Simulation summary

compound & system & functional & remark & activation barrier relative to the adsorbed reactants [eV] \\
\hline
amorphous SiO$_2$ surface bearing 4.1 OH per square nanometer & etch step (*O)3SiF + HCl(g) + NH3(g) → (*O)2SiClF + *OH + NH3(g) (HCl breaking the Si-O back bond, with NH3 as the proton's relay), Si site, starting coordination 1 F (1.58 Å) + 3 O (1.60, 1.61, 1.63 Å), rupture of the 1.63 Å bond, lateral cell area 1.45 nm² & HSE06-D3(BJ)//r2SCAN+rVV10 with a ωB97M-V cluster correction & r2SCAN+rVV10 missed its lab check on barriers; a higher saddle may lie on the way; a proton is already shared or passed in the adsorbed state; one patch of a glass that a learned potential made; one site of one small amorphous model; the reference surface relaxed to a lower form; the saddle covers only a later part of the step; the surface is metastable, as it has a lower form & 1.52 \\